| formula | symmetry | method | compression modulus [GPa] |
|---|---|---|---|
| Bi15Ni26S16 | P1, No. 1 | r2SCAN+rVV10 | 71 |
| Ba2MgTeO6 | P-3m1 | DFT-r2SCAN | 117 |
| Ca3Bi4Cr2O19 | R-3 | r2SCAN+rVV10 | 61 |
| CsRh28Te4 | P4/mmm, No. 123 | DFT-r2SCAN | 68 |